DFT results

DFT-r2SCAN gives monoclinic Au4Sr3P2 [C2/m] an elastic constant C46 of -2.2 GPa.
DFT-r2SCAN predicts that rhombohedral RhHoSr3O6 [R-3c] has an elastic constant C11 of 190 GPa, an elastic constant C12 of 77.0 GPa, an elastic constant C13 of 70.0 GPa, an elastic constant C33 of 272 GPa, an elastic constant C44 of 69.8 GPa and an elastic constant C14 of 10.9 GPa.
DFT-r2SCAN predicts that tetragonal SnSc2YC [P4/mmm] has an elastic constant C11 of 216 GPa, an elastic constant C12 of 52.7 GPa, an elastic constant C13 of 35.6 GPa, an elastic constant C33 of 212 GPa, an elastic constant C44 of 66.6 GPa and an elastic constant C66 of 90.2 GPa.
r²SCAN+rVV10 predicts that CsHo2Ag3Te5 [Cmcm] has an elastic constant C11 of 73.7 GPa, an elastic constant C12 of 35.3 GPa, an elastic constant C13 of 17.4 GPa, an elastic constant C22 of 59.0 GPa, an elastic constant C23 of 20.8 GPa and an elastic constant C33 of 74.2 GPa.
DFT-r2SCAN predicts that monoclinic ZrAg2S3 [Cc] has an elastic constant C46 of -10.0 GPa.
DFT-r2SCAN gives SrPd4B [P6/mmm] an elastic constant C11 of 194 GPa, an elastic constant C12 of 92.1 GPa, an elastic constant C13 of 79.2 GPa, an elastic constant C33 of 232 GPa and an elastic constant C44 of 38.1 GPa.
r²SCAN+U gives orthorhombic RuCr2MnO8 [Cmmm] an elastic constant C44 of 134 GPa, an elastic constant C55 of 124 GPa and an elastic constant C66 of 37.4 GPa.
DFT-r2SCAN predicts that monoclinic Mo2InCuO8 [C2/c] has an elastic constant C44 of 53.1 GPa, an elastic constant C55 of 63.3 GPa, an elastic constant C66 of 28.0 GPa, an elastic constant C15 of 8.3 GPa, an elastic constant C25 of -3.1 GPa and an elastic constant C35 of 9.0 GPa.